Task: estimate the optPBE-vdW result for NiCo$_{7}$Ge$_{4}$ (#12).
Answer: N(E) within ~0.4 eV of E$_{F}$ 1.117 states/eV per atom, spin polarization around the Fermi energy -21.11 % and maximum local spin moment 0.938 Bohr magnetons

Task: estimate the PBEsol result for Cu6Hf2TiAs6 (P-31m).
Answer: N(E) within ~0.4 eV of E$_{F}$ 0.293 states/eV per atom

Q: What does rMS-RPBEl give for GaFeO$_{4}$ (#14) (remark: not the ground state)?
A: The N(E) within ~0.4 eV of E$_{F}$ is 0.147 states/eV per atom, the spin polarization around the Fermi energy is -85.84 % and the maximum local spin moment is 2.126 Bohr magnetons.

Q: What does rVV10 give for NbTa$_{2}$TiS$_{8}$ (#10) (under +3.6% shear between [100] and [001])?
A: The N(E) within ~0.4 eV of E$_{F}$ is 0.515 states/eV per atom, the strain-induced change in total energy is 1.282 meV/atom and the shearing stress (τ) is 0.573 GPa.